Computed values

* CaY5In3 [P6_3/mcm, No. 193]: r2SCAN meta-GGA D(E_F) 0.39 per eV per atom
* Na4ZnP2 [R-3m, No. 166]: r2SCAN + SOC spin-splitting energy ΔE (VB) 0.00 meV, k-linear spin-splitting coefficient of the valence band 0.00 eV Å, conduction-electron spin splitting 0.00 meV, spin-splitting parameter α of the conduction band 0.00 eV Å
* ZrWAl [Imma, No. 74]: r2SCAN meta-GGA aluminum electric field gradient (V_zz) 3.41 ×10²¹ V/m², Al quadrupolar asymmetry parameter η_Q 0.88, Al quadrupolar coupling constant C_Q (absolute value) 12.1 MHz, maximum aluminum nuclear quadrupole resonance (NQR) frequency 3.26 MHz
* Cu2TiSn [P6_3/mmc, No. 194]: r2SCAN meta-GGA n(Sn 5p) per atom summed over filled states 3.4, centre of gravity of the occupied Sn 5p states with respect to the Fermi energy -3.96 eV